Au1 Ho1 Pb1 in F-43m by DFT-r2SCAN → colour CIELAB (L*) 80, colour CIELAB (a*) -1, colour CIELAB (b*) 3, colour CIELAB (C*) 4
Ba4 N1 Zn4 in I4/mmm by DFT-r2SCAN → colour CIELAB (L*) 66, colour CIELAB (a*) -4, colour CIELAB (b*) -1, colour CIELAB (C*) 4
HfPtAu in P4/nmm by DFT-r2SCAN → colour CIELAB (L*) 71, colour CIELAB (a*) -1, colour CIELAB (b*) -6, colour CIELAB (C*) 6
Ir3 Ru1 Si4 Y2 in P-4m2 by DFT-r2SCAN → colour CIELAB (L*) 74, colour CIELAB (a*) 2, colour CIELAB (b*) 0.00, colour CIELAB (C*) 2
Al1 Dy1 in Pbcm by DFT-r2SCAN → colour CIELAB (L*) 79, colour CIELAB (a*) 0.00, colour CIELAB (b*) 4, colour CIELAB (C*) 5
Sc4AsP2S in P2/m by DFT-r2SCAN → colour CIELAB (L*) 66, colour CIELAB (a*) -2, colour CIELAB (b*) -2, colour CIELAB (C*) 3
Hf4 Mo1 Pd1 in P4/mmm by DFT-r2SCAN → colour CIELAB (L*) 77, colour CIELAB (a*) 1, colour CIELAB (b*) -4, colour CIELAB (C*) 4
Ag1 Au1 Zn1 in P63/mmc by DFT-r2SCAN → colour CIELAB (L*) 94, colour CIELAB (a*) -2, colour CIELAB (b*) 6, colour CIELAB (C*) 7
Ga2 Ni9 Ru1 in P4/mmm by DFT-r2SCAN → colour CIELAB (L*) 86, colour CIELAB (a*) 0.00, colour CIELAB (b*) 4, colour CIELAB (C*) 4
ordered LaGa0.5Al3.5 in P-4m2 by DFT-r2SCAN → colour CIELAB (L*) 82, colour CIELAB (a*) 3, colour CIELAB (b*) -4, colour CIELAB (C*) 5
B2 Ti2 V1 in Immm by DFT-r2SCAN → colour CIELAB (L*) 77, colour CIELAB (a*) -1, colour CIELAB (b*) 3, colour CIELAB (C*) 3
B6 Hf2 Zr1 in P6/mmm by DFT-r2SCAN → colour CIELAB (L*) 77, colour CIELAB (a*) 1, colour CIELAB (b*) 1, colour CIELAB (C*) 1
Ga1 Rh2 W1 in P4/mmm by DFT-r2SCAN → colour CIELAB (L*) 80, colour CIELAB (a*) 1, colour CIELAB (b*) 1, colour CIELAB (C*) 1
Ag2 Hg1 Sn1 Te4 in I-42m by r²SCAN+rVV10 → colour CIELAB (L*) 60, colour CIELAB (a*) 2, colour CIELAB (b*) -3, colour CIELAB (C*) 4
Al1 Mg1 Pd2 Sr1 in I-4m2 by DFT-r2SCAN → colour CIELAB (L*) 87, colour CIELAB (a*) -1, colour CIELAB (b*) 16, colour CIELAB (C*) 16
Nb3 Ti1 V8 in P3m1 by DFT-r2SCAN → colour CIELAB (L*) 84, colour CIELAB (a*) -2, colour CIELAB (b*) 3, colour CIELAB (C*) 4
Bi1 Sc4 Se1 Te2 in P2/m by DFT-r2SCAN → colour CIELAB (L*) 62, colour CIELAB (a*) 4, colour CIELAB (b*) -3, colour CIELAB (C*) 4
Ba2 Ca1 Pt9 in R-3m by DFT-r2SCAN → colour CIELAB (L*) 80, colour CIELAB (a*) 0.00, colour CIELAB (b*) 5, colour CIELAB (C*) 5
Ga2 Sn1 in I4/mmm by DFT-r2SCAN → colour CIELAB (L*) 96, colour CIELAB (a*) 0.00, colour CIELAB (b*) 0.00, colour CIELAB (C*) 0.00
Mg2ZrZn6 in P6/mmm by DFT-r2SCAN → colour CIELAB (L*) 84, colour CIELAB (a*) 3, colour CIELAB (b*) 5, colour CIELAB (C*) 6
Ag5 Ni2 Y4 in P2/m by DFT-r2SCAN → colour CIELAB (L*) 80, colour CIELAB (a*) -1, colour CIELAB (b*) 6, colour CIELAB (C*) 6
In3 La1 Te4 in R-3m by r²SCAN+rVV10 → colour CIELAB (L*) 71, colour CIELAB (a*) -1, colour CIELAB (b*) -9, colour CIELAB (C*) 9
La3RuBi in P63/mmc by r²SCAN+rVV10 → colour CIELAB (L*) 77, colour CIELAB (a*) 2, colour CIELAB (b*) -1, colour CIELAB (C*) 2
Au8 Pt1 Zn2 in C2/m by DFT-r2SCAN → colour CIELAB (L*) 83, colour CIELAB (a*) 3, colour CIELAB (b*) 10, colour CIELAB (C*) 11